Formula  Case  Theory  Remark  Bond-averaged F-Mo ICOHP for added F atoms with Mo coordination number 2 [eV]  Average covalent bond order ICOBI between F and Mo for newly added F bonded to 2 Mo
initially clean Mo(100) after adsorption of 15.2 F atoms per nm²  simulation cell with a 0.79 nm² cross-section parallel to the surface  r2SCAN+rVV10  from a provisional projection; r2SCAN+rVV10's magnetism here may be an artefact  -2.93  0.33